Calculated properties

Crystal; Space group; Theory; Remark; Energy of mixing from Cd5HgS3Te3 and Cd5HgS3Se3 in the Cm structure [meV/atom]
Cd5HgS3Te2Se; Cm; r2SCAN0; doubtful: it includes the strain energy of another functional's geometry; -4.671